{"compound": "O4YYb", "space_group": "Cm, no. 8", "method": "PBEsol+SOC", "remark": "4f levels left out", "computed bandgap energy [eV]": 3.73}
{"compound": "Lu6Ga2N", "space_group": "Fm-3m", "method": "r2SCAN", "incompressibility [GPa]": 74}
{"compound": "AgCoIn2Ni2", "space_group": "Amm2, no. 38", "method": "r2SCAN", "net magnetic moment μ [μB/atom]": 0.44}
{"compound": "CO2", "space_group": "P42/mnm, no. 136", "system": "at 0.5 GPa", "method": "PBEsol+D3", "conduction-band effective mass [m₀]": 0.75}
{"compound": "Bi2SbZr3", "space_group": "Cmcm, no. 63", "system": "-4.5% uniaxial strain along [010], other dimensions held", "method": "LDA", "D(E) averaged from about 0.4 eV below to about 0.4 eV above EF [states/eV per atom]": 0.661}
{"compound": "CdCu2In2Se5", "space_group": "Cm, no. 8", "system": "+1.6% biaxial strain in the (001) plane", "method": "PBEsol", "computed bandgap energy [eV]": 0.00}
{"compound": "ILa2O4Yb", "space_group": "P4/mmm, no. 123", "method": "r2SCAN", "enthalpy of formation [eV atom⁻¹]": -3.11}
{"compound": "Co2Ni3", "space_group": "I4/mmm, no. 139", "method": "revTPSS", "volume per atom [Å³ per atom]": 10.4}
{"compound": "CoMnNi4", "space_group": "Pmmm, no. 47", "method": "PBEsol", "D(E) averaged from about 0.2 eV below to about 0.2 eV above EF [states/eV per atom]": 1.353, "degree of spin polarisation around EF [%]": -1.69, "largest on-site spin moment [Bohr magnetons]": 2.286}
{"compound": "CsCl-type MnPd", "system": "+2.4% biaxial strain in the (001) plane", "method": "HSE06", "remark": "not the ground state", "net magnetic moment μ [μB/atom]": 2.37}
{"compound": "Fe5NiPd3Pt", "space_group": "P4mm, no. 99", "method": "SOGGA", "net magnetic moment μ [μB/atom]": 1.63}
{"compound": "ordered Rb0.5K0.5P3", "space_group": "P4/nbm, no. 125", "method": "PBEsol", "remark": "doubtful", "hole effective mass mh* harmonically averaged over directions [m₀]": 0.439}
{"compound": "Ta2CN", "space_group": "I41/amd", "method": "PBEsol", "enthalpy of formation [eV atom⁻¹]": -0.89}
{"compound": "Ru3CoCu6Al2", "space_group": "Cm", "method": "r2SCAN+rVV10", "net magnetic moment μ [μB/atom]": 0.23}
{"compound": "GaO6V2", "space_group": "C2/m, no. 12", "method": "PBEsol", "net magnetic moment μ [μB/atom]": 0.11}
{"compound": "BaFeO5Sr2", "space_group": "Immm, no. 71", "system": "spins ferromagnetic", "method": "r2SCAN", "enthalpy of formation [eV atom⁻¹]": -2.56}